Computed values

[SCAN] Pb5SnS3Se3 [P1], Br_S center (next to 5 Pb and 1 Sn), 1/6 substitution (remark: doubtful: it includes the strain energy of another functional's geometry): substitutional energy = 0.20 eV
[PBE+D3(BJ)] In4PAs3 [R3m], Se_As center (site 1 of 3), 1/12 substitution (remark: doubtful: it includes the strain energy of another functional's geometry): substitutional energy = -0.13 eV
[MACE-MPA-0 (machine-learned potential)] GeSi7 [R3m], P_Si center (site 6 of 7), 1/28 substitution: substitutional energy = -0.05 eV
[PET-OMat-S (machine-learned potential)] Cu2InAlO4 [R-3m], Cd_In center, 1/4 substitution: substitutional energy = 1.62 eV